crystal	system	functional	remark	¹⁷O quadrupole coupling constant (C_Q) [MHz]
low-density amorphous InGaZnO4 (5.24 g/cm³)	O atom (bonded to 2 In and 2 Zn at 1.89 to 2.19 Å), defect-free, quenched sample 8	r2SCAN with semicore states	such values missed their lab check; a learned potential made the glass; the sign means little, as η is near 1	1.57